Calculated properties

compound	system	functional	remark	result
amorphous HfO<sub>2</sub> with 6.7 OH per 100 Å² of surface	trimethylindium adsorbed on a full inhibitor layer of (dimethylamino)trimethylsilane (bound by SiMe3(NMe2) + H* → SiC3H9* + C2H7N; 2.5 per nm²), less one molecule per cell,, 1.19 nm² cell	transition-state theory on HSE06-D3(BJ)//r2SCAN+rVV10	not checked against measurements; one patch of a glass that a learned potential made; with estimated vibrations	Arrhenius activation energy of molecular desorption at 250 °C 1.34 eV; lg(k<sub>des</sub>/s⁻¹), molecular desorption, T = 150 °C 3.9; lg(k<sub>des</sub>/s⁻¹), molecular desorption, T = 250 °C 7.0; lg(k<sub>des</sub>/s⁻¹), molecular desorption, T = 350 °C 9.1
bare Ru(0001) surface	reaction HfCl4 → HfCl3* + Cl* at a full inhibitor layer of butylsilane (bound by SiH3(nBu) → SiC4H10* + H2; 6.3 per nm²), 1.57 nm² cell	rev-vdW-DF2//r2SCAN+rVV10	not checked against measurements; from a constrained structure, not a true saddle; the inhibitors move aside, over an unknown barrier; the reference layer relaxed to a lower form	TS energy relative to separated reactants 4.57 eV; activation barrier from the adsorbed state 4.88 eV; E<sub>TS</sub>(inhibited) − E<sub>TS</sub>(uninhibited), each at its best site 6.90 eV
bare TiN(100)	reaction [C4H9S]* + WOCl4 → Cl* + [C4H9S]WOCl3* at a full inhibitor layer of butanethiol (bound by BuSH → C4H9S* + ½ H2; 5.6 per nm²), less one molecule per cell,, 1.78 nm² cell	r2SCAN+rVV10	not checked against measurements; other bonds change too; the reference layer relaxed to a lower form; the top may be a constrained point on the way into the layer	TS energy relative to separated reactants -0.51 eV
bare W(110) surface	reaction WOCl4 → WOCl3* + Cl* at a full inhibitor layer of (dimethylamino)trimethylsilane (bound by SiMe3(NMe2) → SiC5H14N* + ½ H2; 2.0 per nm²), 1.48 nm² cell, gas at 10 Pa	transition-state theory on r2SCAN+rVV10	not checked against measurements; from a constrained structure, not a true saddle; may include the layer's own decomposition; other bonds change too; with estimated vibrations	log10 of the net turnover frequency in s⁻¹ at 250 °C, neglecting competing reactions 4.1; log10 of the net turnover frequency in s⁻¹ at 400 °C, neglecting competing reactions 4.0; log10 of the net turnover frequency in s⁻¹ at 550 °C, neglecting competing reactions 4.0
amorphous SiO2 with 4.1 Si-CH3 per nm²	reaction Hf(NEtMe)4 → Hf(NEtMe)3* + NEtMe* (opening one of the surface's Si-O bonds; Hf(NEtMe)4 = tetrakis(ethylmethylamido)hafnium), 1.45 nm² cell, gas at 10 Pa	transition-state theory on HSE06-D3(BJ)//r2SCAN+rVV10	r2SCAN+rVV10 missed its lab check on sticking probabilities; a lower path may exist; may include the release of crowding strain; one patch of a glass that a learned potential made; the saddle covers only part of the step; the slab may have a lower form	Arrhenius activation energy E<sub>a</sub> with the adsorbed state as initial state, T = 250 °C 1.86 eV; base-10 logarithm of the unimolecular rate constant from the adsorbed state in s⁻¹ at 250 °C -10.8; log10 of the back-reaction rate constant in s⁻¹ at 250 °C -4.9; base-10 logarithm of the reactive sticking coefficient, 250 °C -21.3